formula; case; theory; remark; result
amorphous In-Ga mixed oxide with a molar In-to-Ga ratio of 1:5; 12 In atoms, defect-free, quenched sample 6; HSE06 on r²SCAN geometries; "such values missed their lab check, which had only other elements; a learned potential made the glass"; "mean size of the quadrupole coupling C_Q of ¹¹⁵In (over all) 220 MHz; mean size of the quadrupole coupling C_Q of ¹¹⁵In (over the 5 bonded to 5 O) 255 MHz; mean size of the quadrupole coupling C_Q of ¹¹⁵In (over the 7 bonded to 6 O) 195 MHz"
amorphous In-Ga-Zn oxide (In:Ga:Zn = 1:4:1); 12 In atoms, defect-free, quenched sample 5; r²SCAN; "such values missed their lab check, which had only other elements; a learned potential made the glass"; "mean size of the quadrupole coupling C_Q of ¹¹⁵In (over all) 226 MHz; mean size of the quadrupole coupling C_Q of ¹¹⁵In (over the 7 bonded to 5 O) 254 MHz; mean size of the quadrupole coupling C_Q of ¹¹⁵In (over the 4 bonded to 6 O) 187 MHz"